Relaxed structures from a DFT study of interstitial O at the Sb core of the 30° Shockley partial in GaSb (F-43m)

They can include metastable forms and reference structures, such as a clean host or a free molecule. Learned potentials proposed many of the starting structures, and made any amorphous part.

The defect in the dipole's cell (Ga288OSb288), relaxed in r2SCAN:
577
Lattice="23.1983 -21.2788 1.0439 21.9976 21.2788 -0.9209 0 0 17.3492" pbc="T T T"
Sb 13.515 10.176 -0.392
Ga 16.039 11.047 -0.251
Ga 31.077 11.072 -0.312
Sb 18.601 6.631 -0.203
Sb 26.127 6.624 -0.165
Ga 21.109 7.504 -0.167
Ga 28.622 7.506 -0.221
Sb 21.082 10.161 -0.181
Sb 28.592 10.158 -0.228
Ga 23.586 11.039 -0.176
Sb 16.069 13.714 -0.22
Ga 26.088 14.583 -0.17
Sb 23.703 3.083 -0.079
Ga 18.663 3.975 -0.13
Ga 26.196 3.97 -0.105
Sb 23.59 13.694 -0.137
Ga 18.592 14.591 -0.147
Sb 26.117 17.229 -0.093
Sb 18.663 17.251 -0.053
Ga 16.46 0.444 0.045
Ga 21.185 18.149 -0.03
Sb 14.019 -0.48 0.07
Ga 23.827 0.428 0.055
Ga 14.031 -3.138 0.301
Ga 29.067 -3.096 0.268
Sb 34.228 -3.877 0.435
Ga 11.609 -6.809 0.502
Ga 34.212 -6.563 0.534
Sb 11.618 -4.198 0.509
Sb 9.079 -7.577 0.64
Ga 6.576 -3.07 0.701
Ga 36.774 -3.039 0.932
Ga 4.339 0.398 1.027
Sb 6.789 -0.481 1.123
Sb 44.594 -0.463 1.19
Ga 42.12 0.443 1.259
Sb 4.585 3.066 1.318
Sb 36.937 -0.396 1.42
Ga 7.138 3.925 1.396
Sb 7.196 6.611 1.503
Ga 37.319 4.055 1.63
Sb 37.358 6.693 1.669
Ga 9.711 7.536 1.661
Ga 12.259 11.102 1.748
Sb 12.349 3.025 1.839
Sb 34.834 3.216 1.833
Ga 32.362 7.57 1.804
Sb 32.342 10.209 1.829
Sb 10.356 -0.634 1.908
Ga 14.843 3.969 1.935
Sb 14.81 6.635 1.857
Sb 29.887 6.637 1.938
Sb 17.311 10.175 1.931
Ga 27.34 11.043 1.949
Ga 29.947 3.981 2.008
Sb 22.369 6.623 2.013
Ga 17.326 7.512 1.95
Ga 24.87 7.503 2.004
Sb 24.842 10.158 1.991
Ga 19.825 11.05 1.985
Sb 19.843 13.711 2.026
Sb 27.339 13.693 1.98
Ga 22.353 14.595 2.041
Sb 32.521 -0.437 2.133
Sb 19.934 3.088 2.065
Sb 27.46 3.088 2.067
Ga 22.435 3.966 2.077
Sb 22.414 17.254 2.135
Ga 24.922 18.157 2.105
Sb 25.129 -0.455 2.214
Ga 12.756 0.379 2.198
Ga 20.084 0.435 2.239
Ga 27.621 0.434 2.171
Sb 17.595 -0.447 2.289
Sb 20.27 -18.171 2.392
Ga 22.777 -17.275 2.356
Sb 22.844 -14.617 2.443
Ga 22.833 -6.645 2.448
Sb 22.77 -3.989 2.375
Ga 17.742 -3.102 2.4
Ga 25.272 -3.109 2.378
Ga 17.854 -13.711 2.505
Ga 25.357 -13.733 2.451
Sb 17.858 -11.061 2.531
Sb 25.378 -11.072 2.483
Ga 20.356 -10.18 2.483
Ga 27.893 -10.192 2.529
Sb 20.331 -7.525 2.465
Sb 27.882 -7.53 2.5
Ga 15.309 -6.647 2.542
Sb 15.257 -3.993 2.494
Sb 30.354 -3.979 2.48
Ga 32.864 -3.054 2.533
Ga 30.396 -6.639 2.578
Ga 10.319 -3.201 2.597
Sb 32.937 -11.071 2.67
Ga 12.849 -10.204 2.669
Sb 12.827 -7.561 2.702
Sb 35.479 -7.497 2.738
Ga 34.811 0.704 2.67
Ga 7.832 -6.686 2.825
Sb 7.823 -4.049 2.83
Ga 38.012 -6.654 2.981
Sb 38.068 -3.992 3.075
Ga 40.616 -3.129 3.166
Sb 3.067 -0.452 3.192
Ga 0.594 0.449 3.287
Sb 40.89 -0.475 3.412
Ga 38.422 0.393 3.52
Sb 8.503 3.209 3.611
Sb 38.543 3.083 3.743
Ga 8.939 0.617 3.86
Ga 11.031 4.064 3.888
Sb 11.018 6.706 3.855
Ga 36.114 7.564 3.855
Sb 13.535 10.213 3.948
Ga 33.629 4.171 3.992
Sb 33.592 6.778 3.984
Ga 13.546 7.544 4
Ga 31.095 11.071 4.022
Sb 16.143 3.094 4.148
Sb 18.593 6.63 4.139
Ga 28.633 7.521 4.112
Sb 28.599 10.173 4.107
Ga 16.053 11.077 4.088
Sb 16.068 13.74 4.123
Sb 31.209 3.091 4.161
Ga 18.655 3.971 4.214
Ga 26.199 3.968 4.231
Sb 26.138 6.625 4.169
Ga 21.103 7.507 4.173
Sb 21.086 10.166 4.156
Ga 23.592 11.051 4.162
Sb 23.609 13.711 4.198
Ga 18.59 14.601 4.197
Ga 26.114 14.605 4.163
Sb 26.182 17.265 4.243
Ga 31.278 0.41 4.312
Sb 23.707 3.084 4.256
Sb 18.648 17.259 4.298
Ga 21.167 18.153 4.313
Sb 21.381 -0.453 4.398
Sb 28.807 -0.455 4.393
Ga 23.869 0.431 4.374
Ga 16.296 0.453 4.443
Sb 24.014 -18.166 4.521
Ga 26.544 -17.275 4.523
Ga 21.503 -3.107 4.532
Sb 13.805 -0.455 4.497
Ga 19.027 -17.276 4.577
Sb 26.609 -14.614 4.621
Ga 21.593 -13.729 4.618
Sb 21.606 -11.07 4.649
Ga 24.114 -10.189 4.647
Sb 24.093 -7.531 4.626
Ga 19.074 -6.645 4.632
Sb 19.012 -3.992 4.566
Sb 26.545 -3.996 4.571
Ga 29.051 -3.101 4.611
Sb 19.092 -14.618 4.656
Ga 29.136 -13.735 4.692
Sb 29.165 -11.066 4.711
Ga 16.607 -10.178 4.707
Sb 16.579 -7.529 4.695
Ga 26.604 -6.653 4.653
Ga 13.992 -3.103 4.664
Sb 14.119 -11.081 4.801
Ga 31.688 -10.176 4.827
Sb 31.7 -7.498 4.772
Sb 34.249 -3.879 4.77
Ga 11.543 -6.6 4.853
Ga 34.222 -6.565 4.87
Sb 11.491 -3.927 4.86
O 10.356 0.149 4.902
Sb 9.075 -7.559 4.976
Ga 6.702 -3.124 5.074
Ga 36.818 -3.082 5.248
Sb 6.898 -0.455 5.234
Ga 34.898 0.699 5.183
Ga 4.415 0.473 5.323
Sb 44.523 -0.458 5.559
Ga 42.041 0.445 5.646
Sb 4.621 3.127 5.64
Sb 37.181 -0.465 5.702
Ga 7.165 4.024 5.758
Sb 7.197 6.679 5.839
Ga 11.796 0.58 5.936
Ga 37.347 4.06 5.924
Sb 37.368 6.696 6
Ga 9.736 7.518 6.025
Sb 12.265 3.17 6.113
Sb 34.876 3.197 6.082
Ga 12.26 11.106 6.091
Sb 14.793 6.609 6.202
Ga 32.355 7.578 6.186
Sb 32.34 10.214 6.185
Ga 14.842 3.929 6.293
Ga 29.938 3.984 6.307
Sb 22.37 6.622 6.347
Sb 29.88 6.64 6.277
Ga 17.309 7.499 6.293
Ga 24.872 7.502 6.336
Sb 17.306 10.165 6.266
Sb 24.84 10.157 6.326
Ga 19.822 11.042 6.323
Ga 27.339 11.039 6.287
Sb 27.33 13.691 6.324
Sb 32.745 -0.38 6.415
Sb 19.936 3.084 6.401
Sb 27.454 3.087 6.407
Ga 22.435 3.965 6.413
Sb 19.847 13.704 6.359
Ga 22.357 14.594 6.373
Ga 24.932 18.16 6.423
Ga 20.103 0.431 6.542
Sb 22.422 17.255 6.458
Sb 17.622 -0.45 6.588
Sb 25.093 -0.46 6.577
Ga 27.571 0.432 6.551
Sb 20.256 -18.169 6.734
Ga 22.766 -17.27 6.695
Sb 22.764 -3.991 6.717
Ga 17.733 -3.106 6.715
Ga 25.266 -3.113 6.719
Sb 22.839 -14.613 6.782
Ga 17.861 -13.706 6.835
Ga 25.353 -13.726 6.789
Sb 25.379 -11.065 6.819
Ga 20.358 -10.178 6.822
Sb 20.327 -7.524 6.806
Sb 27.892 -7.519 6.836
Ga 22.829 -6.647 6.788
Sb 15.253 -4.005 6.826
Sb 30.377 -3.956 6.811
Sb 17.859 -11.057 6.868
Ga 27.896 -10.183 6.868
Ga 15.318 -6.651 6.864
Ga 30.41 -6.622 6.912
Ga 32.893 -3.016 6.854
Sb 32.947 -11.082 7.027
Ga 12.848 -10.207 6.965
Sb 12.832 -7.567 6.957
Sb 35.475 -7.494 7.083
Ga 7.824 -6.702 7.168
Ga 10.318 -3.199 7.169
Ga 38.004 -6.649 7.334
Sb 7.832 -4.063 7.252
Sb 38.048 -3.985 7.443
Ga 40.591 -3.116 7.517
Sb 3.122 -0.446 7.48
Ga 7.875 0.401 7.565
Ga 0.643 0.453 7.576
Sb 10.266 -0.626 7.84
Sb 40.768 -0.453 7.805
Sb 8.374 3.039 7.924
Ga 38.28 0.482 7.954
Sb 38.514 3.141 8.093
Sb 10.977 6.574 8.236
Ga 36.112 7.567 8.187
Ga 10.95 3.878 8.278
Ga 33.644 4.008 8.303
Sb 33.628 6.664 8.308
Ga 13.501 7.492 8.34
Sb 13.514 10.174 8.284
Sb 28.591 10.156 8.445
Ga 16.038 11.047 8.424
Ga 31.075 11.071 8.36
Sb 16.144 3.03 8.493
Sb 31.176 3.119 8.486
Ga 18.636 3.955 8.544
Sb 18.591 6.618 8.473
Sb 26.125 6.622 8.508
Ga 21.1 7.498 8.509
Ga 28.621 7.504 8.453
Sb 21.08 10.158 8.495
Ga 23.586 11.04 8.5
Sb 16.069 13.714 8.455
Sb 23.591 13.699 8.538
Ga 18.591 14.591 8.527
Ga 26.091 14.586 8.505
Sb 13.868 -0.493 8.589
Ga 31.405 0.476 8.557
Sb 23.701 3.08 8.595
Ga 26.195 3.968 8.569
Sb 26.12 17.243 8.588
Sb 18.661 17.251 8.62
Ga 21.183 18.15 8.642
Sb 21.336 -0.455 8.746
Sb 28.911 -0.447 8.69
Ga 23.824 0.425 8.727
Sb 24.022 -18.162 8.848
Ga 16.325 0.358 8.755
Ga 19.023 -17.271 8.921
Ga 26.546 -17.266 8.856
Sb 18.992 -3.988 8.9
Sb 26.556 -3.988 8.905
Ga 21.488 -3.11 8.87
Ga 29.066 -3.097 8.942
Sb 19.086 -14.613 8.995
Sb 26.612 -14.606 8.957
Ga 21.589 -13.728 8.957
Ga 29.134 -13.718 9.041
Sb 21.61 -11.069 8.987
Ga 16.597 -10.186 9.045
Ga 24.117 -10.187 8.985
Sb 16.566 -7.536 9.032
Sb 24.101 -7.528 8.962
Ga 19.06 -6.642 8.972
Ga 26.611 -6.647 8.988
Ga 14.059 -3.073 9.026
Sb 14.097 -11.063 9.133
Sb 29.161 -11.054 9.056
Sb 31.694 -7.494 9.113
Sb 34.229 -3.875 9.112
Ga 31.686 -10.17 9.168
Ga 11.609 -6.805 9.179
Ga 34.213 -6.561 9.213
Sb 11.653 -4.2 9.187
Sb 9.08 -7.578 9.31
Ga 6.61 -3.134 9.444
Ga 36.775 -3.038 9.607
Sb 6.629 -0.468 9.695
Ga 4.202 0.475 9.744
Sb 44.594 -0.461 9.862
Ga 42.12 0.444 9.931
Sb 4.569 3.117 9.995
Sb 36.939 -0.394 10.093
Ga 7.13 3.977 10.073
Sb 7.183 6.644 10.174
Ga 37.32 4.055 10.303
Sb 37.358 6.694 10.341
Ga 9.718 7.502 10.366
Ga 12.256 11.093 10.427
Sb 12.352 2.995 10.483
Sb 34.834 3.217 10.507
Sb 14.803 6.622 10.532
Ga 32.362 7.563 10.475
Sb 32.343 10.199 10.498
Ga 14.843 3.957 10.602
Sb 29.886 6.633 10.611
Ga 17.318 7.504 10.625
Sb 17.306 10.167 10.605
Ga 27.338 11.034 10.622
Sb 19.928 3.079 10.735
Sb 27.46 3.087 10.74
Ga 22.429 3.96 10.75
Ga 29.946 3.978 10.682
Sb 22.365 6.617 10.686
Ga 24.867 7.498 10.678
Sb 24.838 10.153 10.665
Ga 19.82 11.045 10.66
Sb 19.837 13.706 10.7
Sb 27.332 13.684 10.655
Ga 22.347 14.59 10.717
Sb 10.374 -0.671 10.752
Sb 32.522 -0.436 10.808
Ga 12.805 0.361 10.83
Ga 27.622 0.433 10.843
Sb 22.4 17.248 10.809
Ga 24.907 18.147 10.782
Sb 25.131 -0.458 10.885
Ga 20.078 0.427 10.911
Ga 22.774 -17.271 11.03
Sb 22.769 -3.991 11.047
Sb 17.595 -0.463 10.952
Sb 20.268 -18.169 11.066
Sb 22.841 -14.614 11.118
Ga 25.354 -13.73 11.129
Sb 20.331 -7.527 11.136
Ga 22.833 -6.647 11.122
Ga 17.75 -3.112 11.08
Ga 25.272 -3.112 11.052
Ga 17.855 -13.712 11.178
Sb 17.857 -11.063 11.203
Sb 25.375 -11.069 11.16
Ga 20.356 -10.181 11.157
Ga 27.888 -10.184 11.212
Sb 27.879 -7.524 11.179
Ga 15.321 -6.673 11.22
Sb 15.278 -4.031 11.169
Sb 30.353 -3.977 11.156
Ga 32.863 -3.053 11.208
Ga 12.852 -10.222 11.338
Ga 30.395 -6.637 11.256
Ga 10.345 -3.268 11.288
Ga 34.812 0.705 11.344
Sb 32.941 -11.095 11.363
Sb 12.837 -7.586 11.364
Sb 35.477 -7.504 11.415
Ga 7.829 -6.718 11.499
Sb 7.846 -4.081 11.554
Ga 38.009 -6.658 11.656
Sb 38.066 -3.995 11.749
Ga 8.119 0.43 11.735
Ga 40.613 -3.13 11.839
Sb 3.024 -0.463 11.905
Ga 0.56 0.451 11.977
Sb 40.89 -0.476 12.086
Ga 38.422 0.393 12.195
Sb 8.43 3.057 12.232
Sb 38.542 3.084 12.417
Ga 36.114 7.559 12.53
Ga 11.007 3.862 12.576
Sb 10.994 6.561 12.558
Sb 13.514 10.173 12.623
Ga 33.629 4.17 12.667
Sb 33.591 6.777 12.658
Ga 13.51 7.49 12.674
Ga 31.096 11.049 12.693
Sb 16.138 3.075 12.82
Sb 31.209 3.091 12.835
Sb 18.59 6.62 12.811
Sb 26.137 6.621 12.843
Ga 21.1 7.499 12.847
Ga 28.632 7.515 12.786
Sb 21.081 10.159 12.83
Sb 28.597 10.165 12.781
Ga 23.587 11.042 12.837
Ga 16.034 11.052 12.762
Sb 16.057 13.721 12.797
Ga 26.106 14.588 12.84
Sb 23.706 3.082 12.928
Ga 18.649 3.96 12.883
Ga 26.198 3.965 12.904
Sb 23.601 13.702 12.873
Ga 18.579 14.59 12.872
Sb 26.158 17.245 12.918
Ga 23.876 0.429 13.046
Ga 31.278 0.41 12.987
Sb 18.636 17.25 12.972
Ga 21.154 18.146 12.988
Sb 21.392 -0.457 13.064
Sb 28.806 -0.453 13.068
Ga 16.295 0.426 13.097
Sb 24.001 -18.166 13.198
Ga 26.528 -17.271 13.215
Sb 19.023 -4 13.242
Sb 26.543 -3.995 13.247
Ga 21.511 -3.11 13.209
Sb 13.802 -0.488 13.165
Ga 19.026 -17.275 13.252
Sb 19.09 -14.618 13.331
Sb 26.602 -14.612 13.304
Ga 21.591 -13.73 13.295
Sb 21.604 -11.071 13.326
Ga 24.112 -10.19 13.325
Sb 24.092 -7.531 13.302
Ga 19.08 -6.652 13.31
Ga 26.601 -6.652 13.332
Ga 14.014 -3.134 13.32
Ga 29.049 -3.098 13.286
Ga 29.129 -13.736 13.377
Sb 29.161 -11.067 13.391
Ga 16.611 -10.191 13.386
Sb 16.588 -7.546 13.374
Sb 31.699 -7.501 13.448
Sb 34.248 -3.881 13.444
Sb 14.121 -11.088 13.476
Ga 31.686 -10.181 13.506
Ga 11.557 -6.66 13.521
Ga 34.22 -6.568 13.545
Sb 11.527 -4 13.531
Sb 9.079 -7.587 13.648
Ga 6.673 -3.153 13.766
Ga 36.817 -3.084 13.923
Sb 6.894 -0.491 13.919
Ga 34.898 0.699 13.857
Ga 4.405 0.434 14.02
Sb 44.504 -0.466 14.246
Ga 42.027 0.444 14.326
Sb 4.602 3.095 14.32
Sb 37.181 -0.466 14.377
Ga 7.152 3.958 14.406
Sb 7.196 6.628 14.5
Ga 37.346 4.06 14.6
Sb 37.367 6.696 14.678
Ga 9.729 7.484 14.693
Sb 12.315 3.02 14.848
Sb 34.875 3.197 14.757
Ga 12.254 11.094 14.763
Sb 14.793 6.61 14.875
Ga 32.355 7.574 14.862
Sb 17.303 10.161 14.94
Sb 32.341 10.209 14.862
Ga 14.839 3.94 14.956
Ga 29.937 3.984 14.982
Sb 22.372 6.62 15.02
Sb 29.879 6.639 14.952
Ga 17.312 7.498 14.963
Ga 24.872 7.499 15.01
Sb 24.839 10.152 15.001
Ga 19.819 11.039 14.996
Ga 27.337 11.032 14.961
Sb 19.842 13.699 15.033
Sb 27.327 13.679 14.999
Ga 22.351 14.588 15.049
Sb 32.745 -0.38 15.089
Sb 19.94 3.086 15.071
Sb 27.453 3.088 15.082
Ga 22.439 3.965 15.086
Sb 22.41 17.246 15.132
Ga 24.917 18.147 15.101
Sb 17.654 -0.458 15.229
Ga 20.129 0.435 15.208
Ga 27.572 0.433 15.227
Sb 25.094 -0.459 15.253
Sb 20.251 -18.17 15.411
Ga 22.761 -17.272 15.378
Sb 22.768 -3.992 15.395
Ga 17.754 -3.112 15.396
Ga 25.268 -3.111 15.396
Ga 12.557 0.4 15.36
Sb 22.836 -14.615 15.46
Ga 17.861 -13.71 15.514
Ga 25.35 -13.729 15.473
Sb 17.86 -11.062 15.549
Sb 25.377 -11.068 15.498
Ga 20.357 -10.181 15.501
Ga 27.895 -10.188 15.549
Sb 20.33 -7.527 15.485
Sb 27.891 -7.523 15.513
Ga 15.324 -6.669 15.54
Ga 22.831 -6.648 15.466
Sb 15.275 -4.019 15.481
Sb 30.375 -3.953 15.484
Ga 32.892 -3.016 15.528
Ga 12.853 -10.223 15.644
Sb 12.84 -7.586 15.64
Ga 30.406 -6.618 15.583
Sb 32.944 -11.108 15.695
Sb 35.471 -7.504 15.756
Ga 7.825 -6.73 15.836
Ga 10.309 -3.261 15.796
Sb 7.82 -4.101 15.921
Ga 38 -6.656 16.008
Sb 38.045 -3.991 16.118
Ga 40.587 -3.12 16.194
Sb 3.112 -0.467 16.168
Sb 10.274 -0.663 16.337
Ga 0.642 0.446 16.254
Ga 7.86 0.407 16.25
Sb 40.761 -0.456 16.484
Ga 38.275 0.482 16.632
Sb 8.402 3.031 16.585
Sb 38.512 3.14 16.77
Sb 10.983 6.566 16.903
Ga 36.112 7.568 16.867
Ga 10.983 3.868 16.956
Ga 33.644 4.009 16.98
Sb 33.627 6.666 16.986
Ga 13.503 7.495 17.013
Ga 31.405 0.477 17.233
Sb 16.162 3.084 17.164
Sb 31.176 3.12 17.162
Sb 21.339 -0.453 17.423
Sb 28.911 -0.445 17.366
Sb 24.022 -18.17 17.525
Ga 26.553 -17.288 17.546
Ga 21.493 -3.107 17.547
Ga 19.021 -17.273 17.599
Sb 26.614 -14.625 17.634
Ga 21.588 -13.729 17.636
Sb 24.101 -7.528 17.639
Ga 19.061 -6.644 17.65
Sb 18.999 -3.988 17.582
Sb 26.557 -3.988 17.581
Sb 19.086 -14.615 17.673
Ga 29.143 -13.756 17.714
Sb 21.61 -11.071 17.664
Sb 29.165 -11.081 17.726
Ga 16.596 -10.184 17.725
Ga 24.116 -10.186 17.662
Sb 16.566 -7.533 17.716
Ga 26.612 -6.647 17.664
Sb 14.096 -11.062 17.818
Ga 31.68 -10.169 17.826
Sb 31.691 -7.493 17.779
